DFT results

Q: What does r2SCAN give for MnPd6Cu (P4/mmm)?
A: The shear modulus is 52.7 GPa, the Young's modulus is 143 GPa, the Poisson ratio is 0.36, the density is 10.8 g/cm³, the hydrostatic bulk modulus is 169 GPa and the universal anisotropy index is 1.2.

Task: estimate the r2SCAN+U result for Co₂GeO₃ (P1̄, #2).
Answer: shear modulus 36.1 GPa, Young's modulus 92.9 GPa, Poisson ratio 0.29, density 5.29 g/cm³, hydrostatic bulk modulus 64.7 GPa and universal anisotropy index 1.1

Q: What does r2SCAN give for Ba4IrO6 (R-3c)?
A: The shear modulus is 37.9 GPa, the Young's modulus is 99.4 GPa, the Poisson ratio is 0.31, the density is 7.25 g/cm³, the hydrostatic bulk modulus is 87.4 GPa and the universal anisotropy index is 0.22.

Q: What does r2SCAN give for ordered Mg₂.₅Zn₀.₅Cu₂ (P4/mmm, #123)?
A: The shear modulus is 39.8 GPa, the Young's modulus is 101 GPa, the Poisson ratio is 0.27, the density is 4.70 g/cm³, the hydrostatic bulk modulus is 72.3 GPa and the universal anisotropy index is 2.8.